DFT results

additional S atom in a-Ta4N5, average over simulation cells, without tunneling correction by r2SCAN + harmonic transition-state theory (remark: not checked against measurements; a most stable site has a host atom moved to another place, and a lower one may have been missed; a site's energy may be too low, if the glass itself settled; mostly host atoms move at a saddle, so the prefactor is poor; leaves out a cell with no converged saddle; for H in metallic glasses such barriers are mostly above the measured ones; a learned potential made the glass; may be off by several orders of magnitude) -> log10 of the diffusion coefficient in m²/s at 25 °C -81.8, log10 of the diffusion coefficient in m²/s at 100 °C -66.7, log10 of the diffusion coefficient in m²/s at 400 °C -40.0
cubic Ni3Si (space group Pm-3m), helium diffusing interstitially by r2SCAN+rVV10 + harmonic transition-state theory on rescaled r2SCAN geometries and vibrations (remark: not checked against measurements; most of the impurity would be trapped at vacancies, so a measured diffusivity would be lower) -> log10 of the diffusion coefficient in m²/s at 100 °C -12.4, log10 of the diffusion coefficient in m²/s at 400 °C -9.5, log10 of the diffusion coefficient in m²/s at 800 °C -8.1, Arrhenius activation energy E_a of diffusion at 400 °C 0.49 eV, log₁₀ of the diffusivity prefactor in m²/s at 400 °C -5.9
cubic Mo3Si (space group Pm-3n), carbon diffusing interstitially by r2SCAN+rVV10 + harmonic transition-state theory on rescaled r2SCAN geometries and vibrations (remark: not checked against measurements; most of the impurity would be trapped at vacancies, so a measured diffusivity would be lower) -> log10 of the diffusion coefficient in m²/s at 100 °C -11.7, log10 of the diffusion coefficient in m²/s at 400 °C -9.5, log10 of the diffusion coefficient in m²/s at 800 °C -8.5, Arrhenius activation energy E_a of diffusion at 400 °C 0.37 eV, log₁₀ of the diffusivity prefactor in m²/s at 400 °C -6.7
orthorhombic IrSi (space group Pnma), helium diffusing interstitially, migration through the Si site with He kicking out its occupant, in the [010] direction of maximum diffusivity by r2SCAN + harmonic transition-state theory (remark: not checked against measurements; the barrier within one plane is at rougher settings; one hop wasn't confirmed by a DFT saddle, so a barrier may be higher; most of the impurity would be trapped at vacancies, so a measured diffusivity would be lower) -> log10 of the diffusion coefficient in m²/s at 100 °C -19.3, log10 of the diffusion coefficient in m²/s at 400 °C -13.3, log10 of the diffusion coefficient in m²/s at 800 °C -10.4, Arrhenius activation energy E_a of diffusion at 400 °C 1.01 eV, log₁₀ of the diffusivity prefactor in m²/s at 400 °C -5.7
tetragonal Al3Ru2 (space group I4/mmm), boron diffusing interstitially, direction of minimum diffusion coefficient: [001] by r2SCAN + harmonic transition-state theory (remark: not checked against measurements) -> log10 of the diffusion coefficient in m²/s at 100 °C -35.4, log10 of the diffusion coefficient in m²/s at 400 °C -22.1, log10 of the diffusion coefficient in m²/s at 800 °C -15.9, Arrhenius activation energy E_a of diffusion at 400 °C 2.22 eV, log₁₀ of the diffusivity prefactor in m²/s at 400 °C -5.5
additional F atom in a-Ta75Si25, average over simulation cells, without tunneling correction by RPBE + harmonic transition-state theory on rescaled r2SCAN geometries and vibrations (remark: not checked against measurements; a most stable site has a host atom moved to another place, and a lower one may have been missed; for H in metallic glasses such barriers are mostly above the measured ones; a learned potential made the glass; may be off by several orders of magnitude) -> log10 of the diffusion coefficient in m²/s at 25 °C -31.3, log10 of the diffusion coefficient in m²/s at 100 °C -26.4, log10 of the diffusion coefficient in m²/s at 400 °C -17.6
hexagonal Re (space group P63/mmc), fluorine diffusing interstitially, in the direction of most rapid transport, [001] by r2SCAN + harmonic transition-state theory (remark: not checked against measurements; most of the impurity would be trapped at vacancies, so a measured diffusivity would be lower; reaching this path from the most stable site may cost more) -> log10 of the diffusion coefficient in m²/s at 100 °C -19.4, log10 of the diffusion coefficient in m²/s at 400 °C -13.7, log10 of the diffusion coefficient in m²/s at 800 °C -11.1, Arrhenius activation energy E_a of diffusion at 400 °C 0.94 eV, log₁₀ of the diffusivity prefactor in m²/s at 400 °C -6.7
additional B atom in a-Ti37Al27C36, average over simulation cells, without tunneling correction by RPBE + harmonic transition-state theory on rescaled r2SCAN geometries and vibrations (remark: not checked against measurements; a most stable site has a host atom moved to another place, and a lower one may have been missed; for H in metallic glasses such barriers are mostly above the measured ones; a learned potential made the glass; may be off by several orders of magnitude) -> log10 of the diffusion coefficient in m²/s at 25 °C -44.3, log10 of the diffusion coefficient in m²/s at 100 °C -36.7, log10 of the diffusion coefficient in m²/s at 400 °C -23.2
additional Cl atom in a-Ru37Ta37N26, average over simulation cells, without tunneling correction by PBEsol + harmonic transition-state theory on rescaled r2SCAN geometries and vibrations (remark: not checked against measurements; a most stable site has a host atom moved to another place, and a lower one may have been missed; an unconverged hop may be higher; a site's energy may be too low, if the glass itself settled; leaves out a cell with no converged saddle; for H in metallic glasses such barriers are mostly above the measured ones; a learned potential made the glass; may be off by several orders of magnitude) -> log10 of the diffusion coefficient in m²/s at 25 °C -62.1, log10 of the diffusion coefficient in m²/s at 100 °C -51.1, log10 of the diffusion coefficient in m²/s at 400 °C -31.5
additional He atom in a-Ti37Al27C36, average over simulation cells, without tunneling correction by RPBE + harmonic transition-state theory on rescaled r2SCAN geometries and vibrations (remark: not checked against measurements; a site's energy may be too low, if the glass itself settled; a cell of the glass isn't fully settled; the settled glass's own saddles weren't calculated, which makes the barrier unsure; a most stable site has a host atom moved to another place, and a lower one may have been missed; for H in metallic glasses such barriers are mostly above the measured ones; a learned potential made the glass; may be off by several orders of magnitude) -> log10 of the diffusion coefficient in m²/s at 25 °C -28.6, log10 of the diffusion coefficient in m²/s at 100 °C -24.1, log10 of the diffusion coefficient in m²/s at 400 °C -16.3
TaN (space group P-62m), B migration by the interstitial mechanism, at rest B takes a site of N and pushes that atom out, in the fastest direction, along [001] by PBEsol + harmonic transition-state theory on rescaled r2SCAN geometries and vibrations (remark: not checked against measurements; one saddle of the network is mostly a move of host atoms, with an assumed prefactor; most of the impurity would be trapped at vacancies, so a measured diffusivity would be lower) -> log10 of the diffusion coefficient in m²/s at 100 °C -46.7, log10 of the diffusion coefficient in m²/s at 400 °C -28.8, log10 of the diffusion coefficient in m²/s at 800 °C -20.5, Arrhenius activation energy E_a of diffusion at 400 °C 2.98 eV, log₁₀ of the diffusivity prefactor in m²/s at 400 °C -6.5
additional N atom in a-Ta50C25N25, average over simulation cells, without tunneling correction by PBEsol + harmonic transition-state theory on rescaled r2SCAN geometries and vibrations (remark: not checked against measurements; a most stable site has a host atom moved to another place, and a lower one may have been missed; a cell of the glass isn't fully settled; the settled glass's own saddles weren't calculated, which makes the barrier unsure; leaves out a cell with no converged saddle; exchange with the host's own atoms wasn't searched, and may be easier; for H in metallic glasses such barriers are mostly above the measured ones; a learned potential made the glass; may be off by several orders of magnitude) -> log10 of the diffusion coefficient in m²/s at 25 °C -61.8, log10 of the diffusion coefficient in m²/s at 100 °C -50.7, log10 of the diffusion coefficient in m²/s at 400 °C -31.0
NiSi2 (space group Fm-3m), H migration by the interstitial mechanism, no tunneling by r2SCAN+rVV10 + harmonic transition-state theory on rescaled r2SCAN geometries and vibrations (remark: not checked against measurements; most of the impurity would be trapped at vacancies, so a measured diffusivity would be lower; reaching this path from the most stable site may cost more) -> log10 of the diffusion coefficient in m²/s at 100 °C -9.7, log10 of the diffusion coefficient in m²/s at 400 °C -8.1, log10 of the diffusion coefficient in m²/s at 800 °C -7.7, Arrhenius activation energy E_a of diffusion at 400 °C 0.22 eV, log₁₀ of the diffusivity prefactor in m²/s at 400 °C -6.5
cubic ZrC (space group Fm-3m), boron diffusing interstitially by r2SCAN + harmonic transition-state theory (remark: not checked against measurements; most of the impurity would be trapped at vacancies, so a measured diffusivity would be lower) -> log10 of the diffusion coefficient in m²/s at 100 °C -12.2, log10 of the diffusion coefficient in m²/s at 400 °C -9.8, log10 of the diffusion coefficient in m²/s at 800 °C -8.7, Arrhenius activation energy E_a of diffusion at 400 °C 0.39 eV, log₁₀ of the diffusivity prefactor in m²/s at 400 °C -6.9
hexagonal NbN (space group P-6m2), oxygen diffusing interstitially, along the slowest direction, in the (001) plane by r2SCAN+rVV10 + harmonic transition-state theory on rescaled r2SCAN geometries and vibrations (remark: not checked against measurements; a lower path may have been missed; most of the impurity would be trapped at vacancies, so a measured diffusivity would be lower) -> log10 of the diffusion coefficient in m²/s at 100 °C -61.3, log10 of the diffusion coefficient in m²/s at 400 °C -36.5, log10 of the diffusion coefficient in m²/s at 800 °C -25.0, Arrhenius activation energy E_a of diffusion at 400 °C 4.13 eV, log₁₀ of the diffusivity prefactor in m²/s at 400 °C -5.6